Calculated properties

formula & case & theory & result \\
\hline
reactant complex of the gas-phase ligand exchange Ni(tmeda)Cl2 + SiH2I2 → Ni(tmeda)ClI + SiH2ClI & triplet; tmeda: tetramethylethylenediamine & ωB97X-V & Ni-Cl distance (bond that the reaction breaks) 2.24 Å; Ni-Cl Mayer bond order (bond that the reaction breaks) 0.76; Si-I distance (bond that the reaction breaks) 2.43 Å; Si-I Mayer bond order (bond that the reaction breaks) 1.11; Ni-I distance (bond that the reaction forms) 3.58 Å; Ni-I Mayer bond order (bond that the reaction forms) 0.08 \\
the reactant complex of the gas-phase ligand exchange NiCl2 + SiH2Cl2 → NiHCl + SiHCl3 & triplet & ωB97X-D3(BJ) & Ni-Cl distance (bond that the reaction breaks) 2.13 Å; Ni-Cl Mayer bond order (bond that the reaction breaks) 0.93; Si-H distance (bond that the reaction breaks) 1.47 Å; Si-H Mayer bond order (bond that the reaction breaks) 0.95; Ni-H distance (bond that the reaction forms) 3.75 Å; Ni-H Mayer bond order (bond that the reaction forms) 0.00 \\
gas-phase silylation Ni(tmeda)Cl2 + SiHCl3 → Ni(SiCl3)(tmeda)Cl + HCl & tmeda: tetramethylethylenediamine & ωB97X-D3(BJ) & Ni-Cl distance (reacting bond in the first reactant) 2.21 Å; Ni-Cl Mayer bond order (reacting bond in the first reactant) 0.83; Hirshfeld charge on the Ni in the first reactant 0.28 e; H-Si distance (reacting bond in the second reactant) 1.47 Å; H-Si Mayer bond order (reacting bond in the second reactant) 0.94 \\